formula; system; functional; remark; conduction band minimum below the vacuum level [eV]
Si₃C₅; two-dimensional crystal, biaxial in-plane strain ε = +0.8%; GGA-PBE; doubtful; 4.11
ordered InTe₀.₅Se₀.₅; two-dimensional crystal; GGA-PBEsol; doubtful; 4.48
Sb₂S₃; two-dimensional crystal, cell parameters taken from Sb₂Se₃; HSE06@PBE; -; 4.46
ordered Zr₀.₅Ti₀.₅SSe; two-dimensional crystal, ε = +2% along the shortest lattice translation, zero transverse strain; GGA-PBE; doubtful; 5.42
PbO; two-dimensional crystal, cell parameters taken from SnO; HSE06@PBE; -; 2.27
BiInSTe₂; two-dimensional crystal; PW91; doubtful; 5.38
MoSe₂; two-dimensional crystal, biaxial in-plane strain ε = +3%; HSE; -; 4.32
W2MoSe6; sheet, on the lattice of W2MoS6; SCAN; -; 3.63
ordered W₀.₅Mo₀.₅STe; two-dimensional crystal, biaxial in-plane strain ε = +2.4%; rev-vdW-DF2; -; 4.20
Sb₂Se₂Te; two-dimensional crystal, biaxial in-plane strain ε = +4.5%; SCAN; doubtful; 5.05
ordered WS₁.₅Se₀.₅; two-dimensional crystal; HSE06@PBE; doubtful; 3.09
AsSbSeTe2; sheet; GGA-PBE; -; 4.27